Simulation summary

When C replacing O, plus added H, near the interface of an amorphous HfO2 layer on amorphous In2O3 (2.3 Å deep in a-In2O3, measured from interface 1) is calculated with r²SCAN (remark: one site in one model; one charge is only metastable; a nearby site is lower; a lower state of another sort isn't counted; includes a wider rearrangement of the stack; an unsure charge correction; the same calculation in HSE06 missed its lab check), the Et − Ev (+5/+4), a-In2O3 is 3.51 eV.